interfacial F in the Ru(0001)/Ti-TiN(111) coincidence interface (Ti-terminated TiN) (areal solute density 1/1.01 nm⁻², commensurate 16:13 surface cells, θ = 13.9°, ε(TiN) = 0.3%, 0.3%) was studied in RPBE (remark: the same calculation in r2SCAN missed its lab check; an idealized interface, with no sites tried inside the TiN; the conductor would break within itself first), where its Rice-Wang change in the work of separation per solute atom (negative if embrittling) (solute on the TiN fracture surface) equals -3.89 eV.
interstitial C in the coincidence interface between N-terminated WC-type TaN(0001) and Si-terminated CoSi2(111) (areal solute density 1/0.86 nm⁻², commensurate 7:12 surface cells, θ = 10.9°, ε(TaN) = -2.2%, -2.2%) was studied in RPBE (remark: the same calculation in r2SCAN missed its lab check; an idealized interface, with no sites tried inside the TaN; a lower structure may exist; the clean interface may be only metastable; a lower, rearranged form isn't counted; the conductor would break within itself first; the fracture surfaces are metastable), where its Rice-Wang change in the work of separation per solute atom (negative if embrittling) (solute on the CoSi2 fracture surface) equals 1.75 eV.
Within r²SCAN+rVV10, Si-doped Rh(111)/bilayer graphene coincidence interface (1 solute per 0.81 nm², 13:16 surface-cell coincidence, twist 13.9°, graphene strain -1.6% and -1.6%) (remark: the same calculation in r2SCAN missed its lab check; an idealized interface, with no sites tried inside the graphene; the host has moments that may be an artifact) is found to have a Rice-Wang change in the work of separation per solute atom (negative if embrittling) (solute on the Rh fracture surface) of -0.04 eV and a change in the work of separation per area (solute on the Rh fracture surface) of -0.01 J/m².
Within RPBE, interstitial O at the coincidence interface of B20 CoSi(001) with TiN(001) (areal solute density 1/0.77 nm⁻², commensurate 4:9 surface cells, θ = 0°, ε(TiN) = -2.4%, -2.4%) (remark: the same calculation in r2SCAN missed its lab check; an idealized interface, with no sites tried inside the TiN; the interface was relaxed in a higher electronic state; the host has moments that may be an artifact) is found to have a Rice-Wang change in the work of separation per solute atom (negative if embrittling) (solute on the TiN fracture surface) of -1.15 eV.
Within DFT (r2SCAN), oxygen at the coincidence-lattice interface of rhodium (111) with the (0001) face of β-phase Si3N4 (areal solute density 1/1.56 nm⁻², commensurate 25:3 surface cells, θ = 30°, ε(Si3N4) = 2%, 2%) (remark: this method missed its lab check; an idealized interface, with no sites tried inside the Si3N4; the host has moments that may be an artifact) is found to have a Rice-Wang change in the work of separation per solute atom (negative if embrittling) (solute on the Rh fracture surface) of -0.45 eV and a change in the work of separation per area (solute on the Rh fracture surface) of -0.05 J/m².
Within DFT (PBEsol), W at the Σ9 (114)[1-10] symmetric tilt grain boundary in bcc Mo (one solute atom per 0.84 nm²) (remark: only its sign in r2SCAN was checked against measurements) is found to have a Rice-Wang change in the work of separation per solute atom (negative if embrittling) (solute at its most stable site on either fracture surface) of -0.03 eV.
interfacial Si in the Mo(110)/Ti-TiN(111) coincidence interface (Ti-terminated TiN) (areal solute density 1/0.98 nm⁻², commensurate 14:13 surface cells, θ = 0.8°, ε(TiN) = 0.2%, -2.7%) was studied in DFT (PBEsol) (remark: the same calculation in r2SCAN missed its lab check; an idealized interface, with no sites tried inside the TiN), where its Rice-Wang change in the work of separation per solute atom (negative if embrittling) (solute on the TiN fracture surface) equals 0.58 eV.
Zr-doped Cu Σ5 (310)[001] symmetric tilt grain boundary (fcc) (solute concentration at the boundary of 1 atom/0.81 nm²) was studied in RPBE (remark: only its sign in r2SCAN was checked against measurements), where its Rice-Wang change in the work of separation per solute atom (negative if embrittling) (solute at its most stable site on either fracture surface) equals 1.19 eV.
Mg at the Cu(111)/Ru(0001) coincidence interface (1 solute per 0.72 nm², 13:12 surface unit cell match, twist angle 16.1°, Ru strain -2.7% and -2.7%) was studied in RPBE (remark: the same calculation in r2SCAN missed its lab check; an idealized interface, with no sites tried inside the Ru; the conductor would break within itself first), where its Rice-Wang change in the work of separation per solute atom (negative if embrittling) (solute on the Cu fracture surface) equals -0.12 eV.
Within RPBE, interstitial carbon impurity at the Σ5 (310)[001] symmetric tilt grain boundary of CsCl-type RuAl (solute concentration at the boundary of 1 atom/0.84 nm²) (remark: not checked against measurements) is found to have a Rice-Wang change in the work of separation per solute atom (negative if embrittling) (solute left where the cleavage finds it) of -0.70 eV.
Within DFT (PBEsol), As-for-Si substitution at the coherent TiSi2(C54)(001)/O-terminated SiO2(α-quartz)(0001) interface (0.59 nm² per solute atom, 1:1 coincidence of surface unit cells, 0.1° in-plane rotation, strain in SiO2 of -2.9% and -3.4%, a-axis shortest and c-axis longest) (remark: the same calculation in r2SCAN missed its lab check; an idealized interface, with no sites tried inside the SiO2; the conductor would break within itself first; the fracture surfaces are metastable; the bare oxygen-rich face may have a lower form) is found to have a Rice-Wang change in the work of separation per solute atom (negative if embrittling) (solute on the TiSi2 fracture surface) of -0.54 eV.
interstitial H at the coincidence interface of NiAl(110) with two sheets of graphene (1 solute per 1.04 nm², 9:20 surface-cell coincidence, twist 30°, graphene strain 0.8% and -1.2%) was studied in rev-vdW-DF2 (remark: the same calculation in r2SCAN missed its lab check; an idealized interface, with no sites tried inside the graphene), where its Rice-Wang change in the work of separation per solute atom (negative if embrittling) (solute on the graphene fracture surface) equals 1.86 eV.